Computed values

When Mo(321) with adsorbed MoO3 is calculated with rev-vdW-DF2 (remark: this method missed its lab check), the adsorption energy, with more negative values meaning stronger binding is -7.38 eV and the ΔE_f (vs. Mo(s), H2O(g), H2(g)) is -4.32 eV.
When AlMeCl2 adsorbed on bare cubic TaN(100), distorted (non-dissociative adsorption, θ = 0.65 nm⁻²) is calculated with rev-vdW-DF2 (remark: the same calculation in r2SCAN+rVV10 missed its lab check; the thin slab distorts; counts from the monomer, though the vapour can be largely dimers; the surface is metastable, as it has a lower form), the E_ad (negative values indicate attraction to the surface) is -2.78 eV.
When AlEt3 adsorbed on Si(111), with one CH3 on each top Si atom (non-dissociative adsorption, θ = 0.87 nm⁻²) is calculated with rev-vdW-DF2//r²SCAN+rVV10 (remark: not checked against measurements; counts from the monomer, though the vapour can be largely dimers), the E_ad (negative values indicate attraction to the surface) is -0.55 eV.
When Ni(iPr-dad)2 adsorbed on Ni/Si-terminated NiSi(111) precovered with 13.0 Si per nm² (1.54 nm² cell, iPr-dad: 1,4-diisopropyl-1,4-diazabutadiene) is calculated with rev-vdW-DF2 (remark: this method missed its lab check on clean surfaces; the search may have missed a lower arrangement of the layer), the adsorption energy, with more negative values meaning stronger binding is -1.21 eV.
When MoCl4(ads) on Mo3Si(110) with Si termination is calculated with rev-vdW-DF2 (remark: this method missed its lab check), the adsorption energy, with more negative values meaning stronger binding is -3.28 eV and the ΔE_f (vs. Mo(s), HCl(g), H2(g)) is -3.74 eV.
When OH precursor or reactant on a fluorinated α-Al2O3(0001) surface with 15.3 bridging fluorine atoms per nm² (non-dissociative adsorption, θ = 0.73 nm⁻²) is calculated with ωB97M-V//r²SCAN+rVV10 (remark: not checked against measurements), the E_ad (negative values indicate attraction to the surface) is -0.12 eV.
When Ru(0001) with adsorbed CH3CH2OH is calculated with optB88-vdW//rev-vdW-DF2 (remark: the same calculation in rev-vdW-DF2 missed its lab check), the adsorption energy, with more negative values meaning stronger binding is -0.88 eV and the formation energy referenced to gas-phase CH4, H2O and H2 is 0.77 eV.
We ran r²SCAN+rVV10//rev-vdW-DF2 on F adatom on Ir(211) already carrying 11.0 O atoms/nm² (lateral cell area: 1.09 nm²) (remark: the same calculation in rev-vdW-DF2 missed its lab check on clean surfaces; the search may have missed a lower arrangement of the layer) and found that its adsorption energy, with more negative values meaning stronger binding is -3.24 eV and its coverage-induced change in adsorption energy from the clean surface (positive if weaker) is 0.95 eV.
When SiH3Cl adsorbed on TiN(111) with a full monolayer of NH at the next N lattice sites (non-dissociative adsorption, θ = 1.08 nm⁻²) is calculated with vdW-DF2 (remark: not checked against measurements; an idealized termination), the E_ad (negative values indicate attraction to the surface) is -0.28 eV.
We ran r²SCAN+rVV10//rev-vdW-DF2 on SiHI3 on Si-terminated hexagonal MoSi2(10-11) (remark: the same calculation in rev-vdW-DF2 missed its lab check) and found that its adsorption energy, with more negative values meaning stronger binding is -0.70 eV and its formation energy referenced to gas-phase HI, SiH4 and H2 is -2.81 eV.
When HfI4 adsorbed on Si-CH3-terminated a-SiO2 (4.1 Si-CH3 nm⁻²) (non-dissociative adsorption, θ = 0.69 nm⁻²) is calculated with RPBE-D3//r²SCAN+rVV10 (remark: not checked against measurements; one small patch, and a learned potential made the glass; at best metastable, as a reacted form is lower in r2SCAN+rVV10), the E_ad (negative values indicate attraction to the surface) is -0.62 eV.
We ran RPA@PBEsol//r²SCAN+rVV10 on SiMe3(OMe) adsorbed on hydroxylated anatase TiO2(001), with 4.7 terminal OH per nm² (coverage 0.78 per nm², intact) (remark: not checked against measurements; the real surface's reconstruction is left out) and found that its E_ad (negative values indicate attraction to the surface) is -0.72 eV.
We ran optB88-vdW//rev-vdW-DF2 on HBr adsorbed on Si-terminated ZrSi2(021) (axes c < a < b) (remark: the same calculation in rev-vdW-DF2 missed its lab check; some starts fell apart, so it may be short-lived) and found that its adsorption energy, with more negative values meaning stronger binding is -0.35 eV.
When benzaldehyde adsorbed on β-Si3N4(0001) with 6.0 NH2 and 6.0 NH per nm² (non-dissociative adsorption, θ = 0.67 nm⁻²) is calculated with ωB97M-V//r²SCAN+rVV10 (remark: not checked against measurements), the E_ad (negative values indicate attraction to the surface) is -0.59 eV.
When RuCp2 adsorbed on hydroxylated monoclinic HfO2(-111), with 2.3 terminal OH and 2.3 bridging OH per nm² (non-dissociative adsorption, θ = 0.76 nm⁻²) is calculated with ωB97M-V//r²SCAN+rVV10 (remark: not checked against measurements), the E_ad (negative values indicate attraction to the surface) is -0.85 eV.
When W(110) with adsorbed H2 is calculated with optB88-vdW//rev-vdW-DF2 (remark: the same calculation in rev-vdW-DF2 missed its lab check), the adsorption energy, with more negative values meaning stronger binding is -0.37 eV.